{"compound": "Co1 H6 Rb3", "space_group": "Fm-3m", "method": "N12", "min. optical phonon freq. at Γ (imag. as negative) [cm⁻¹]": 73.13}
{"compound": "alpha-tetrathiafulvalene (C6H4S4)", "space_group": "P21/c", "system": "external pressure of 2 GPa", "method": "r2SCAN+D3(BJ)", "min. optical phonon freq. at Γ (imag. as negative) [cm⁻¹]": 52.75}